Simulation summary

epi-Si0.5Ge0.5 on (001) Si with no strain relaxation, Ge atom (bonded to 2 Si at 2.41 Å and 1 Ge at 2.58 Å; 2.1 Å from the defect's centre; 0.6 Å into the Si0.5Ge0.5 from the interface) at a Ge vacancy (charge 0; 2.1 Å into the Si0.5Ge0.5 from the interface) in a stack | HSE06 ΔSCF (remark: atoms' shifts narrowly missed their lab check; one small model of the interface) | Ge 2p chemical shift relative to the same atom in the absence of the defect: -0.11 eV
germanium, nearest-neighbor Vac_Ge–In_Ge pair, at the measured lattice, charge -3, atom: Ge with 3 Ge at 2.46 to 2.49 Å and 1 In at 2.83 Å, 2.2 Å from the defect | PBEsol ΔSCF on r2SCAN geometries (remark: such values missed their lab check; one k-point can split like atoms by about 0.3 eV; less sure, as charge may have moved towards the hole) | ΔBE(Ge 2p) vs. defect-free bulk: -1.00 eV
GeO2/Ge(110) interface, Ge atom (bonded to 3 Ge at 2.48 to 2.50 Å; 0.0 Å from the defect's centre; 0.5 Å into the Ge from the interface) at a Ge dangling bond (backed by three Ge) (charge -1; 0.5 Å into the Ge from the interface) in a stack | r2SCAN ΔSCF on HSE06 geometries (remark: atoms' shifts narrowly missed their lab check; one small model of the interface) | Ge 2p chemical shift relative to the same atom in the absence of the defect: -1.02 eV
SiO2 on Si0.75Ge0.25(001) strained to Si, Ge atom (bonded to 3 Si at 2.41 to 2.53 Å and 1 Ge at 2.43 Å; 3.6 Å from the defect's centre; 6.5 Å into the Si0.75Ge0.25 from the other interface) at a Si vacancy (charge 0; 8.9 Å into the Si0.75Ge0.25 from the interface) in a stack | PBEsol ΔSCF on HSE06 geometries (remark: atoms' shifts narrowly missed their lab check; one small model of the interface; the alloy is an ordered stand-in) | Ge 2p chemical shift relative to the same atom in the absence of the defect: -0.03 eV | initial-state contribution to the Ge 2p core-level shift relative to the same atom without the defect: 0.04 eV | final-state term of ΔEB(Ge 2p) relative to the same atom in the defect-free model: -0.07 eV